{"compound": "gaseous ReMe3", "system": "name: trimethylrhenium", "method": "ωB97M-V//ωB97X-D3(BJ)", "remark": "the singlet is spin-contaminated, so the true gap is probably about twice this", "E(singlet) − E(triplet) [eV]": 0.37}
{"compound": "Cu (111), bare", "system": "inhibitor layer of p-toluidine (bound by toluidine → C7H8N* + ½ H2), slab cell with a surface area of 1.48 nm²", "method": "RPBE//r2SCAN+rVV10", "remark": "r2SCAN+rVV10 missed its lab check on layers' densities and losses", "maximum coverage before sites run out or added molecules gain over 0.5 eV less than the first [molecules per nm²]": 4.7}
{"compound": "gaseous Mo(C5H4tBu)2Cl2", "system": "from the crystal with space group P21", "method": "rev-vdW-DF2", "dipole moment [D]": 6.40, "lowest harmonic vibrational wavenumber [cm^-1]": 25, "mean distance between bonded molybdenum and chlorine atoms [Å]": 2.457, "mean distance between bonded molybdenum and carbon atoms [Å]": 2.331}
{"compound": "CuAl2", "space_group": "I4/mcm", "system": "free-standing 1.84 nm thick (110) film, 17 atomic layers, both faces Al-terminated and cut 1.35 Å above the next Al layer, with 4.9 F atoms/nm² adsorbed in an ordered layer on the top face", "method": "r2SCAN", "remark": "not checked against measurements", "fluorine adsorption energy ΔE_ads per adatom (referenced to ½ F2, negative if favorable, without zero-point correction) [eV]": -4.85}
{"compound": "β-Si3N4(0001) with 6.0 NH2 and 6.0 NH per nm²", "system": "band of the symmetric N-H stretch of weakly hydrogen-bonded NH2 bonded to Si (one mode per cell) at the reacting site after the step N-MoCl4* + NH3 → N-MoCl3(NH2)* + HCl (earlier: MoCl5 binds at N-H and loses Cl as HCl; one surface proton had also moved), 1.5 nm² cell", "method": "rev-vdW-DF2", "remark": "the product may have lower forms", "avg. bond length (stretching bonds) [Å]": 1.024}
{"compound": "aluminium nitride", "system": "mercury-on-aluminum substitution, overall spin moment 1 μB when the defect charge is 0, 0 μB when it is -1", "method": "HSE06", "remark": "such barriers missed their lab check, and real ones can be far lower", "Marcus hole-capture barrier, q = -1 [eV]": 0.18}
{"compound": "isolated W adatom on a pseudomorphic Pd monolayer on Mo(110)", "method": "transition-state theory on PBEsol with r2SCAN+rVV10's prefactor", "remark": "not checked against measurements; the adatom is metastable, as it's lower once it enters or rearranges the surface; the added element's arrangement is assumed; the prefactor is assumed, and may be tenfold off", "adatom-surface atom exchange rate per path at 25 °C [s⁻¹]": 2.2e+09, "adatom-surface atom exchange rate per path at 100 °C [s⁻¹]": 1.1e+10, "adatom-surface atom exchange rate per path at 250 °C [s⁻¹]": 6.7e+10, "adatom-surface atom exchange rate per path at 400 °C [s⁻¹]": 1.8e+11}
{"compound": "fluorinated β-Ga2O3(010), θ(F) = 11.6 nm⁻²", "system": "reaction Ga* + 3 F* + CH4(g) → Ga vacancy + GaF2(CH3)(g) + HF(g) at a top Ga atom (originally bonded to 3 F and 2 O), A = 1.37 nm² per surface cell", "method": "r2SCAN+rVV10", "remark": "this method missed its lab check on which materials etch; the surface is metastable, as it has a lower form", "ΔE_overall per atom removed [eV]": 5.53}
{"compound": "the reaction CH3* → CH2* + H* on Pt(111)", "method": "RPBE//rev-vdW-DF2", "transition-state energy relative to the adsorbed reactant [eV]": 0.88}
{"compound": "perovskite CaTiO3", "system": "(001) film at +3% biaxial strain, space group Pmn21, pseudocubic axes a ≤ b", "method": "PBEsol on r2SCAN+rVV10 geometries", "remark": "not checked against measurements", "average BEC of O along a [e]": -2.76, "average Born dynamical charge of O along b [e]": -2.76, "average Born effective charge of O along the c axis [e]": -3.05}
{"compound": "O vacancy close to the interface of polar 4H-SiC surfaces with nitrided SiO2", "system": "5.4 Å into the amorphous SiO2 from interface 2, the C face, (000-1), of 4H-SiC against nitrided SiO2, at a site bonded to 2 Si, Fermi level at the VBM of 4H-SiC, against O2 molecules", "method": "r2SCAN", "remark": "one site in one model; not checked against measurements", "defect formation energy in charge state 0 [eV]": 5.94}
{"compound": "amorphous oxide of In and Ga in the atomic ratio 1:5", "system": "O atom (bonded to 3 Ga; 2.43 Å from the defect) at an O vacancy holding one H (charge -1; as H on metal; the missing O was bonded to 3 Ga; nearest metals Ga at 1.6 Å, In at 1.8 Å, Ga at 2.1 Å, Ga at 3.1 Å and Ga at 3.4 Å)", "method": "LAK on r2SCAN geometries", "remark": "such values missed their lab check; a learned potential made the glass; metals trap two of the electrons, and in HSE06 such forms are almost never as stable as charge +1", "C_Q (e²qQ/h) of ¹⁷O [MHz]": 6.05}
{"compound": "O vacancy near the amorphous HfO2/amorphous InGaZnO4 interface", "system": "0.5 Å into the amorphous InGaZnO4 from interface 2, total charge 0, reaction: the O vacancy + H2 → 2 H on its cations", "method": "r2SCAN + harmonic transition-state theory", "remark": "one path at one site in one model; the H2 is bound to the site; only H's modes are counted, with one too many at the saddle; no tunnelling; not checked against measurements", "KIE (k_H/k_D) of the reverse reaction at 125 °C": 1.1, "KIE (k_H/k_D) of the reverse reaction at 400 °C": 1.1}
{"compound": "a free-standing (001) film of 6 cation layers cut from anatase (I41/amd) TiO2", "system": "2×2 cell, with 8 H2O taken up on each face per 57 Å² cell", "method": "r2SCAN+rVV10", "remark": "not checked against measurements", "effective co-ordination number of cation layer 1, counting inwards from each face and averaging the two": 5.6, "effective co-ordination number of cation layer 2, counting inwards from each face and averaging the two": 5.9, "effective co-ordination number of cation layer 3, counting inwards from each face and averaging the two": 6.0}
{"compound": "hydroxylated monoclinic ZrO2(-111), with 4.5 bridging OH per nm²", "system": "C atom (in C5H7O2; bonded to O and 2 C; one of 2 alike) of reacted acetylacetone (enol) (split into C5H7O2 (on Zr) and H (on O)), coverage 0.75 per nm²", "method": "HSE06 ΔSCF on r2SCAN+rVV10 geometries", "remark": "its lab check passed, but had no case like this; other products may be lower; less sure, as electrons probably drifted into a level that the hole pulls down", "C 1s core-level binding energy (CLBE, from the surface's pre-adsorption vacuum level, aligned to one measured peak) [eV]": 291.95}
{"compound": "5-layer stack of BN in Ab Bc Ab Ca Ac stacking", "system": "stacking listed bottom to top, anions in uppercase", "method": "HSE06 on r2SCAN+rVV10 geometries", "remark": "not checked against measurements", "energy of the top of the valence band measured from the vacuum level on the upper side, at 0.95 of the distance from Γ to K [eV]": -6.626, "layer 1 character of the valence-band maximum (bottom layer = 1) [%]": 0.00, "layer 2 character of the valence-band maximum (bottom layer = 1) [%]": 0.00, "layer 3 character of the valence-band maximum (bottom layer = 1) [%]": 1, "layer 4 character of the valence-band maximum (bottom layer = 1) [%]": 38, "layer 5 character of the valence-band maximum (bottom layer = 1) [%]": 61}
{"compound": "a-SiO2 with a surface OH coverage of 4.1 per nm²", "system": "reaction O-H* + Ru(PhEt)(Et-chd) → O-Ru(PhEt)(Et-chd·H)* (Ru(PhEt)(Et-chd) = (1-ethyl-1,4-cyclohexadiene)(ethylbenzene)ruthenium) at a full inhibitor layer of (dimethylamino)trimethylsilane (bound by SiMe3(NMe2) + H* → SiC3H9* + C2H7N; 2.8 per nm²), less one molecule per cell,, A = 1.45 nm², P = 10 Pa", "method": "transition-state theory on rev-vdW-DF2//r2SCAN+rVV10", "remark": "not checked against measurements; an unconfirmed saddle; one patch of a glass that a learned potential made; the product can fall back, so it assumes a further step that takes 1 s; the slab has a lower form; with estimated vibrations", "log10 of the net rate per site in s⁻¹ at 150 °C, ignoring competing reactions": -18.1, "log10 of the net rate per site in s⁻¹ at 250 °C, ignoring competing reactions": -17.8, "log10 of the net rate per site in s⁻¹ at 350 °C, ignoring competing reactions": -17.6}
{"compound": "alpha-Al2O3", "space_group": "R-3c", "system": "P on O's site, charge 0, spin 1/2, about C2 symmetry, nucleus: O with 4 Al at 1.86 to 2.03 Å, 2.73 Å from the atom with the most spin, mean of 2 alike", "method": "HSE06", "principal component of A(¹⁷O) with the smallest absolute value [MHz]": -5.15, "¹⁷O principal hyperfine coupling constant (middle by magnitude) [MHz]": -5.35, "¹⁷O HFC principal value A_ii (greatest in magnitude) [MHz]": -16.8, "core spin-polarisation contribution to A_iso(¹⁷O) [MHz]": 2.81}
{"compound": "ZrCp(NMe2)3 adsorbed on Si(100)-(2×1), with one Cl on each dimer atom", "system": "intact molecule, surface coverage 0.85 nm^-2", "method": "r2SCAN+rVV10", "remark": "not checked against measurements; the gap nearly closes, so it's sensitive to the cell and method", "electronic adsorption energy ΔE_ads, exothermic negative [eV]": -0.63}
{"compound": "(11-20)-oriented α-AlF3", "system": "reaction Al* + 3 F* + Al(CH3)3(g) → Al vacancy + AlF2(CH3)(g) + AlF(CH3)2(g) at a top Al atom (originally bonded to 5 F), A = 1.39 nm² per surface cell", "method": "r2SCAN+rVV10", "remark": "this method missed its lab check on which materials etch", "ΔE_overall per atom removed [eV]": 3.88}
{"compound": "Cl substituting for Co at the coincidence interface of Si-terminated CoSi2(111) with Ti(0001)", "system": "substituting on the most open Co site, one solute atom per 0.86 nm², matched at 7:12 surface cells, rotated by 10.9°, Ti strained by -2.2% and -2.2%", "method": "r2SCAN", "remark": "not checked against measurements; an idealized interface, with no sites tried inside the Ti; the partner has distorted; a lower, rearranged form isn't counted; the host has moments that may be an artifact; the interface was relaxed in a higher electronic state", "segregation energy relative to a substitutional site in bulk CoSi2 (negative = favorable segregation) [eV]": -0.59}
{"compound": "single Ru atom on freestanding monolayer 1H-MoSe2 with a V_Mo defect", "method": "RPBE on r2SCAN+rVV10 geometries", "remark": "the same calculation in r2SCAN+rVV10 missed its lab check", "maximum binding energy over all sites, relative to the free atom (positive = bound) [eV]": 9.48, "ΔE at the most stable site, relative to an adatom on the defect-free sheet [eV]": -7.58}
{"compound": "the reaction RuO(CH3)F3* + H* → RuOF3* + CH4* on Ru(0001)", "method": "optB88-vdW//rev-vdW-DF2", "remark": "this method puts whole depositions too far uphill", "surface reaction energy ΔE, each adsorbate in its own cell [eV]": -0.15}
{"compound": "amorphous mixed oxide of indium, gallium and zinc in the atomic proportions 1:2:1", "system": "O atom (bonded to 1 In and 2 Ga; 3.47 Å from the defect) at an O vacancy (charge 0; the missing O was bonded to 1 In, 2 Ga and 1 Zn; nearest metals Ga at 1.6 Å, In at 1.7 Å, Ga at 2.1 Å, Zn at 2.5 Å and Zn at 3.6 Å)", "method": "r2SCAN", "remark": "such values missed their lab check; a learned potential made the glass", "C_Q (e²qQ/h) of ¹⁷O [MHz]": 6.57, "quadrupolar asymmetry": 0.21}
{"compound": "(Mg, Ta)-codoped w-AlN with Mg on 25% and Ta on 12.5% of cation sites", "system": "(0001) film, biaxial strain ε = +2%, one Al30Mg12Ta6N48 quasirandom cell, no domain walls", "method": "r2SCAN+rVV10", "remark": "not checked against measurements", "piezoelectric coefficient e33 [C m⁻²]": 2.80, "piezoelectric coefficient e31 [C m⁻²]": -0.47, "piezoelectric coefficient e15 [C m⁻²]": -0.13, "effective e31 of a clamped film [C m⁻²]": -2.33}
{"compound": "the product complex of the gas-phase ligand exchange HfF4 + Al(CH3)3 → Hf(CH3)F3 + Al(CH3)2F", "system": "singlet", "method": "ωB97X-D3(BJ)", "S_rel (298 K, 1 bar, separated reactants as zero) [J/(mol K)]": -158.2, "bond length d_F–Al of the additional bond between the two reacting species [Å]": 1.83, "Mayer bond order (MBO) of the additional F–Al bond linking the reactants": 0.56, "q_Hirshfeld (first reactant fragment) [e]": -0.05}
{"compound": "the gas-phase reaction Al(CH3CH(CH2)CH3)2(hfac) → Al(CH3CH(CH2)CH3)(hfac) + CH3CH(CH2)CH3", "system": "hfac: hexafluoroacetylacetonate", "method": "r2SCAN+rVV10//PBE0-D3(BJ)", "remark": "not checked against measurements", "Δ_rH(298 K) [kJ mol⁻¹]": 211.5}
{"compound": "amorphous InGaZnO4 surface at a coverage of 6.9 OH per nm²", "system": "C atom (in C2H6GaO; bonded to 2 H, C and Ga) of the adsorbed product of the step O-GaEt2* + H2O → O-GaEt(OH)* + C2H6 (earlier: GaEt3 binds at O-H and loses Et as C2H6), adsorbed at a surface density of 0.86 × 10¹⁴ per cm²", "method": "r2SCAN ΔSCF on r2SCAN+rVV10 geometries", "remark": "its lab check passed, but had no case like this; one small patch, and a learned potential made the glass; the surface is metastable, as it has a lower form; the product may have lower forms", "C 1s core-level binding energy (CLBE, from the surface's pre-adsorption vacuum level, aligned to one measured peak) [eV]": 289.43}
{"compound": "Ir(111) surface reaction step IrCl(CO)3(s) + Zn(C2H5)(s) → Zn(C2H5)Cl(s) + Ir(CO)3(s), with (s) denoting an adsorbed surface species", "method": "harmonic transition-state theory on rev-vdW-DF2", "remark": "this method missed its lab check on barriers; a bond is so stretched that an adsorbate may be little more than its pieces; no saddle, and the path may rise further", "log10 of the reverse rate constant in s⁻¹ at 300 °C, per site at unit coverages": 11.9}
{"compound": "layered hexagonal (held flat) GaN with Zn on 18.8% of the cation sites and compensating vacancies on 6.25% of the N sites", "system": "stress-free, one quasi-random Ga39Zn9N45 cell", "method": "PBEsol", "remark": "not checked against measurements", "energy relative to the wurtzite phase [meV per formula unit]": 339.4}
{"compound": "interstitial H at the coincidence interface of B20 CoSi(001) with Ta-terminated WC-type TaN(0001)", "system": "one impurity atom per 1.54 nm², near-coincidence match of 8:21 surface cells, in-plane rotation 0°, misfit accommodated by straining TaN -0.5% and -1.5%", "method": "PBEsol", "remark": "not checked against measurements; an idealized interface, with no sites tried inside the TaN; the interface was relaxed in a higher electronic state", "E_seg,min (bulk interstitial reference in CoSi, negative = bound) [eV]": -0.78}
{"compound": "slab model of the monoclinic HfO2 (110) surface (P21/c, free-standing, 8 cation layers)", "system": "each face losing 2 O per 38 Å² and gaining 2 F for every O lost", "method": "r2SCAN+rVV10", "remark": "the same calculation in HSE06 missed its lab check; the k-mesh can miss a band edge", "bulk-referenced ionization potential (average of the two surfaces) [eV]": 9.83}